Calculated properties

Compound	System	Method	Remark	Result
polar Pca2₁ phase of ZrO2 with 6.25 cat.% In and compensating vacancies on 1.56% of O sites	(001)-oriented film, ε = +2% (biaxial), one Zr30In2O63 special quasirandom structure, monodomain, x1 along the long cell axis, x3 along P referenced to fluorite	DFT-PBEsol	not checked against measurements	stiffness matrix element C44 72 GPa; stiffness matrix element C55 59 GPa; stiffness matrix element C66 86 GPa
Gd-substituted wurtzite GaN (50% cation-site substitution)	fully relaxed, one Ga24Gd24N48 SQS, lowest unconstrained polarization switching pathway found for 48 f.u.	DFT-PBEsol	not checked against measurements	ferroelectric switching barrier 40.2 meV per formula unit
Pbcn-HfO2 containing 12.5 at.% Sc (cation basis) and 6.25 at.% F (anion basis)	no applied stress, one SQS realization with cell contents Hf28Sc4O60F4	r2SCAN+rVV10	-	mean Bader charge on Sc atoms 2.15 e; mean Bader charge on Hf atoms 2.74 e; mean Bader charge on O atoms -1.37 e; mean Bader charge on F atoms -0.82 e
tetragonal rutile SnO2	Zn substitutional on Sn, defect charge of -2	DFT-PBEsol	-	Zn-O bond length (2 nearest O atoms) 2.08 Å; k_stretch(Zn–O) for the 2 nearest O atoms 2.2 eV/Å²; distance from Zn to each of its 3rd to 6th closest O neighbors 2.11 Å; spring constant for stretching between zinc and the 3rd to 6th closest oxygen atoms 1.7 eV/Å²
interstitial La atom in hydrogenated amorphous carbon (a-C:H) containing 36 at.% H	charge state 0, averaged over the lowest-energy site in each cell	DFT-r2SCAN	the glass is a bond-switching model	La Bader charge 1.71 e; total magnetic moment 1 μ_B
gas-phase reaction Zn(iBu)2 → ZnH(iBu) + Me2C=CH2	-	ωB97M-V//PBE0-D3(BJ)	not checked against measurements	reaction enthalpy at 298 K 89.0 kJ/mol; Gibbs energy change on reaction at 298 K and 1 bar 37 kJ/mol; Gibbs energy change on reaction at 500 K and 1 bar -2 kJ/mol; Gibbs energy change on reaction at 700 K and 1 bar -40 kJ/mol
polar Pca2₁ phase of HfO2 with 12.5 cat.% Gd and compensating vacancies on 3.12% of O sites	(111)-oriented film, ε = -2% (biaxial), one Hf28Gd4O62 special quasirandom structure, monodomain, x1 along the long cell axis, x3 along P referenced to fluorite	DFT (LDA)	not checked against measurements	piezoelectric coefficient e33 -1.27 C m⁻²; piezoelectric coefficient e31 -0.36 C m⁻²; piezoelectric coefficient e32 -1.05 C m⁻²; piezoelectric coefficient e15 0.17 C m⁻²; piezoelectric coefficient e24 0.73 C m⁻²
TaSi2 thermal ALD with alternating TaBr5 and SiH3Cl pulses, TaBr5 first, on Si-terminated TaSi2(10-12)	doses: 10 Pa for 2 s then 100 Pa for 10 s, with 5 s purges	a mean-field microkinetic model on r2SCAN+rVV10//rev-vdW-DF2 (worse than guessing on published processes)	this model missed its lab check; some by-products' volatility is assumed; saturation is unsure, as dense layers rebuild the surface; no growth of TaSi2; that may be false, as this functional puts deposition too far uphill	net GPC (Si, 200 °C) 0.022 atoms/nm²; net GPC (Ta, 200 °C) 0.011 atoms/nm²; net GPC (Si, 300 °C) 0.063 atoms/nm²; net GPC (Ta, 300 °C) 0.032 atoms/nm²
formation of trigonal-bipyramidal [ZnI(H2O)4]⁺(aq) from octahedral [ZnI(H2O)5]⁺(aq) (both singlets)	any H2O consumed or released counted as liquid water	ωB97M-V/SMD//B3LYP-D4 with no outer waters	not checked against measurements	standard ΔG at 25 °C -1.6 kJ/mol
aqueous-phase Si–O bond cleavage by H2O in a Si(OSiH3)(CH3)2-OSiH3 cluster model of low-k organosilicate glass	microsolvated by 3 additional waters, in pure water, associative channel	LC-ωPBE-D3(BJ)/SMD//B3LYP-D4	this method missed its lab check; in ωB97M-V/SMD it lies below a neighboring minimum, so is no barrier from that side	relative Gibbs energy of TS2 (hydrogen transfer, 25 °C, separated reactants as zero) 114.6 kJ/mol; ΔG of TS3 vs. separated reactants (Si-O bond breaking, 2 H transfers, 25 °C) 125.2 kJ/mol
N2H4/monoclinic HfO2(-111) adsorption system, bare surface	associative (non-dissociative) adsorption at 0.76 nm⁻²	rev-vdW-DF2//r2SCAN+rVV10	-	adsorbate binding energy Eb (more negative = stronger binding) -1.88 eV
oxidative addition RhCl(PF3)(g) + NH3(g) → RhH(NH2)Cl(PF3)(g)	-	ωB97M-V//ωB97X-D3(BJ)	this method missed its lab check on activation energies	activation enthalpy ΔH‡ at 298 K for the triplet pathway from isolated reactants 106.6 kJ/mol